Calculated properties

| compound | symmetry | theory | theoretical Eg [eV] |
|---|---|---|---|
| Cu4ZrSnO6 | Cm | HSE06 | 0.98 |